| crystal | method | remark | result | expt. |
|---|---|---|---|---|
| Pt₂Si(101)/Au(100) interface | r²SCAN+rVV10 | - | work of separation W_sep 2.25 J/m^2; closest atomic contact across the interface 2.57 Å; contact potential difference -0.114 eV | - |
| trigonal SiO₂(10-10)/hexagonal GaN(10-10) heterojunction | r²SCAN+rVV10 with HSE06 band edges | - | VBM of SiO₂ relative to GaN -1.56 eV; CBM of SiO₂ relative to GaN 3.10 eV | the interface of GaN with SiO2: valence band offset 3.2 eV (GaN's edge is the higher, jet vapour deposited SiO2, F-N plot), conduction band offset 3.6 eV (SiO2's edge is the higher, plasma oxidation of Si, XPS) |
| Si(110)–BaGe interface | r²SCAN with HSE06 band edges | - | Schottky barrier Φn 0.568 eV; Schottky barrier Φp 0.551 eV | - |
| Cc Cu2SiSe3(010) on Pnma YF3(010) | r²SCAN+rVV10 with HSE06 band edges | - | VBM of Cu₂SiSe₃ relative to YF₃ 5.90 eV; CBM of Cu₂SiSe₃ relative to YF₃ -3.00 eV | - |
| Pnma YScO3(001) on Cmc21 HfGeTe4(010), fit 2 | r²SCAN+rVV10 | - | work of separation W_sep 0.424 J/m^2; closest atomic contact across the interface 2.50 Å; interfacial dipole shift -0.355 eV | - |
| GaAs/Al0.125Ga0.875As0.1875P0.8125 on GaAs(001) | HSE06 with spin–orbit coupling | - | CBM of Al₀.₁₂₅Ga₀.₈₇₅As₀.₁₈₇₅P₀.₈₁₂₅ relative to GaAs 0.0823 eV; VBM of GaAs relative to Al₀.₁₂₅Ga₀.₈₇₅As₀.₁₈₇₅P₀.₈₁₂₅ 0.294 eV; calculated Eg(GaAs) 1.30 eV; calculated Eg(Al₀.₁₂₅Ga₀.₈₇₅As₀.₁₈₇₅P₀.₈₁₂₅) 1.68 eV | - |
| GaS/PbFI bilayer | r²SCAN+rVV10 with HSE06 band edges | - | CBM of GaS relative to PbFI 0.634 eV | - |
| KHoS₂(10-14)/Nb₂O₅(100) heterojunction | r²SCAN+rVV10 with HSE06 band edges | 4f levels left out | VBM of KHoS₂ relative to Nb₂O₅ 2.57 eV; CBM of KHoS₂ relative to Nb₂O₅ 1.64 eV | - |
| TiRe(111)/bcc W(111) interface, coincidence cell 3 | r²SCAN+rVV10 | - | work of separation W_sep 8.66 J/m^2; closest atomic contact across the interface 2.58 Å; contact potential difference 0.212 eV | - |
| In(101)/LaGaO₃(120) stack | r²SCAN+rVV10 | this method failed a lab check: a work of adhesion's change between two substrates | work of separation W_sep 0.730 J/m^2; adhesion energy Wad (capped at twice the metal's surface energy) 0.732 J/m^2; contact angle 65.4 degrees | - |
| Cmcm KCuO2(010) on I4/mmm Bi2O2Se(112) | r²SCAN+rVV10 with HSE06 band edges | - | VBM of KCuO₂ relative to Bi₂O₂Se -1.31 eV; CBM of KCuO₂ relative to Bi₂O₂Se 0.680 eV | - |
| AgNb on amorphous HfO2 | DFT (r2SCAN) | a learned potential made the glass; this method failed a lab check: effective work function on HfO₂ | Φm,eff 3.86 eV | - |